crystal	symmetry	case	functional	remark	result
NaLi2Ga3S3Se3	P31m	-	PBEsol+D3(BJ)	doubtful	hole effective mass (harmonic mean over directions) 0.495 m_e
Hf₄S₅ClSe₂	Cm	dopants on nearby sites	r2SCAN+D3(BJ)	-	shortest Cl–Cl distance 3.588 Å
Sr2ZrTiO6	I4/m	neutral Zr vacancy, 40-atom cell	PBEsol	-	total magnetic moment per cell 4 μ_B; largest local magnetic moment (spin contribution) 0.361 μ_B
LiSn₂As₂	-	(11-20) film, ≈8 Å thick, Sn → Ga substitution at the outermost Sn sites	PBEsol	-	average DOS within approximately ±0.2 eV of the Fermi level 0.275 states/eV per atom
TaAg₃	I4/mmm	-	MACE-MPA-0 (machine-learned potential)	-	V/N 18 A^3/atom
hexagonal WO3	P6/mmm	-	r2SCAN	-	G_H 122.9 GPa; Hill Young's modulus E_H 304.4 GPa; C11 406.1 GPa; C12 96.14 GPa; C13 35.64 GPa; C33 613.7 GPa
MoVS₄	P6̄m2	-	PBE	-	average DOS within approximately ±0.4 eV of the Fermi level 0.262 states/eV per atom; degree of spin polarisation around E_F -22.97 %; largest local magnetic moment (spin contribution) 0.858 μ_B
Ta₂WMo₂	Fmmm	-	PET-OMat-S (machine-learned potential)	-	G_H 79.70 GPa; Hill Young's modulus E_H 214.7 GPa; Poisson's ratio from the Hill-averaged bulk and shear moduli 0.346; polycrystalline P-wave velocity 4.816 km s⁻¹; polycrystalline shear wave velocity 2.334 km s⁻¹; θ_D from elastic constants 305.2 K